Calculated properties

Cd3MgS3Se (Amm2) was studied in PBEsol, where its electron effective mass m* equals 0.13 m_e.
Within WC, K<sub>2</sub>MnCl<sub>4</sub>Br<sub>2</sub> (I4/mmm) is found to have an electron effective mass m* of 0.66 m_e.